crystal	symmetry	case	theory	remark	result
SrPd2Si2	I4/mmm	r2SCAN structure	r²SCAN + Boltzmann transport with a constant mean free path	not checked against measurements	transverse orbital magnetoresistance Δρ/ρ (averaged over three axes, with field times mean free path at 100 T nm) 1.3 %; transverse orbital magnetoresistance Δρ/ρ (averaged over three axes, with field times mean free path at 1000 T nm) 33 %; longitudinal orbital magnetoresistance Δρ/ρ (averaged over three axes, with field times mean free path at 100 T nm) 0.71 %; longitudinal orbital magnetoresistance Δρ/ρ (averaged over three axes, with field times mean free path at 1000 T nm) 17 %
germanium-substituted P21/c ZrO2 (12.5% of cation sites) with the dopants filling adjacent cation planes in turn, the planes stacked along the polar phase's b axis	-	supercell of Zr28Ge4O64, σ_ij = 0 for all components	GGA-PBEsol	not checked against measurements; the monoclinic phase is strongly distorted	shortest edge of the pseudocubic cell 5.082 Å; middle edge of the pseudocubic cell 5.123 Å; longest edge of the pseudocubic cell 5.343 Å
diamond cubic silicon	-	Ge-Cr pair (Ge_Si–Cr_i), charge +1, spin 5/2, about C2v symmetry, nucleus: Si with 4 Si at 2.33 to 2.35 Å, 4.8 Å from the atom with the most spin, mean of 2 alike	PBEsol on HSE06 geometries	-	net spin on the atom (in its Voronoi cell) 0.022 electrons
the gas-phase protolysis Ru(dmpd)2 + HCl → Ru(dmpd)Cl + Hdmpd	-	Hdmpd: 2,4-dimethyl-1,3-pentadiene, dmpd: 2,4-dimethylpentadienyl	PBE0-D3(BJ)//ωB97X-D3(BJ)	the same calculation in ωB97M-V missed its lab check on activation energies	transition-state enthalpy at 298 K (relative to the separated reactants, singlet path, step 1 of 2) 20.5 kJ/mol
amorphous mixed oxide of indium, gallium and zinc in the atomic proportions 1:4:1	-	O atom (bonded to 3 Ga; to 4 Ga without the defect; 2.56 Å from the defect) at an O vacancy (charge +2; the missing O was bonded to 2 In and 1 Ga; nearest metals Ga at 2.2 Å, In at 2.5 Å, In at 2.6 Å, Ga at 3.1 Å and In at 3.4 Å)	r²SCAN	not checked against measurements; a learned potential made the glass; without the cell's charged background, about 0.2 eV higher per unit of positive charge; with the core hole its sign may differ	initial-state O 1s binding-energy shift (relative to its element's mean in the defect-free film) 0.39 eV; initial-state O 1s binding-energy shift (relative to the same atom without the defect) 0.28 eV
interstitial H in amorphous Ga-Zn oxide (Ga:Zn = 1:5)	-	150-atom sample no. 4	HSE06	a learned potential made the glass; the activation energy is too high, to judge by measurements	long-range migration barrier from the deepest site (charge +1) 1.03 eV
graphite (0001) substrate	-	one impact of a neutral 14 eV Ar atom, angle to normal: 60°, impact parameters: 1.74 Å and 1.03 Å (two top-layer C atoms), slab temperature: 0 K, depth origin: topmost host atom, positive downward	r²SCAN molecular dynamics	one trajectory, not a mean	kinetic energy of the projectile (at 1.3 fs) 14.03 eV; kinetic energy of the projectile (at 9.2 fs) 14.01 eV; kinetic energy of the projectile (at 17.1 fs) 13.88 eV; kinetic energy of the projectile (at 25.1 fs) 13.41 eV; kinetic energy of the projectile (at 33.3 fs) 12.27 eV; kinetic energy of the projectile (at 41.9 fs) 10.85 eV
NbBr2(ads) → NbBr(ads) + Br(ads) on Si-terminated NbSi2(10-12)	-	-	harmonic transition-state theory on RPBE//rev-vdW-DF2	-	log10 of the backward rate constant in s⁻¹ (300 °C, per site at unit coverages) 7.8